Simulation summary

When the gas-phase reaction Ti(NiPr2)(OMe)3 → Ti(OMe)3 + NiPr2 is calculated with a collision-limit estimate on ωB97M-V//PBE0-D3(BJ) (remark: not checked against measurements; unsure, as CCSD(T) disagrees), the log10 of the upper limit to the high-pressure-limit rate constant (s⁻¹) at 200 °C is -8.8, the log10 of the upper limit to the high-pressure-limit rate constant (s⁻¹) at 300 °C is -3.5 and the log10 of the upper limit to the high-pressure-limit rate constant (s⁻¹) at 400 °C is 0.3. We ran a collision-limit estimate on r²SCAN-D4//PBE0-D3(BJ) on the gas-phase reaction Ta(NEt)I3 → Ta(NEt)I2 + I (remark: not checked against measurements) and found that its log10 of the upper limit to the high-pressure-limit rate constant (s⁻¹) at 200 °C is -18.7, its log10 of the upper limit to the high-pressure-limit rate constant (s⁻¹) at 300 °C is -12.3 and its log10 of the upper limit to the high-pressure-limit rate constant (s⁻¹) at 400 °C is -7.8. When the gas-phase reaction [Lu(OH)3]2 → 2 Lu(OH)3 is calculated with a collision-limit estimate on PBE0-D3(BJ) (remark: not checked against measurements), the log10 of the upper limit to the high-pressure-limit rate constant (s⁻¹) at 200 °C is -12.8, the log10 of the upper limit to the high-pressure-limit rate constant (s⁻¹) at 300 °C is -7.3 and the log10 of the upper limit to the high-pressure-limit rate constant (s⁻¹) at 400 °C is -3.5. We ran a collision-limit estimate on CCSD(T)//PBE0-D3(BJ) on the gas-phase reaction MoO2H2 → MoO2H + H (remark: not checked against measurements) and found that its log10 of the upper limit to the high-pressure-limit rate constant (s⁻¹) at 200 °C is -16.1, its log10 of the upper limit to the high-pressure-limit rate constant (s⁻¹) at 300 °C is -10.3 and its log10 of the upper limit to the high-pressure-limit rate constant (s⁻¹) at 400 °C is -6.2. When the gas-phase reaction FeCp(SiH3)(CO)2 → Fe(SiH3)(CO)2 + Cp is calculated with a collision-limit estimate on ωB97M-V//PBE0-D3(BJ) (remark: not checked against measurements; unsure, as CCSD(T) disagrees; a ground state's spin is unsure), the log10 of the upper limit to the high-pressure-limit rate constant (s⁻¹) at 200 °C is -24.2, the log10 of the upper limit to the high-pressure-limit rate constant (s⁻¹) at 300 °C is -16.2 and the log10 of the upper limit to the high-pressure-limit rate constant (s⁻¹) at 400 °C is -10.7. When the gas-phase reaction WEtCl5 → WCl5 + Et is calculated with a collision-limit estimate on ωB97M(2)//PBE0-D3(BJ) (remark: not checked against measurements; spin-orbit coupling is treated only roughly), the log10 of the upper limit to the high-pressure-limit rate constant (s⁻¹) at 200 °C is 8.4, the log10 of the upper limit to the high-pressure-limit rate constant (s⁻¹) at 300 °C is 10.3 and the log10 of the upper limit to the high-pressure-limit rate constant (s⁻¹) at 400 °C is 11.5. We ran a collision-limit estimate on ωB97M(2)//PBE0-D3(BJ) on the gas-phase reaction TeMe(nPr) → TeMe + nPr (remark: not checked against measurements; spin-orbit coupling is treated only roughly) and found that its log10 of the upper limit to the high-pressure-limit rate constant (s⁻¹) at 200 °C is -5.5, its log10 of the upper limit to the high-pressure-limit rate constant (s⁻¹) at 300 °C is -1.2 and its log10 of the upper limit to the high-pressure-limit rate constant (s⁻¹) at 400 °C is 1.8. When the gas-phase reaction AlEt2 → AlEt + Et is calculated with a collision-limit estimate on ωB97M-V//PBE0-D3(BJ) (remark: not checked against measurements), the log10 of the upper limit to the high-pressure-limit rate constant (s⁻¹) at 200 °C is 2.1, the log10 of the upper limit to the high-pressure-limit rate constant (s⁻¹) at 300 °C is 5.1 and the log10 of the upper limit to the high-pressure-limit rate constant (s⁻¹) at 400 °C is 7.3.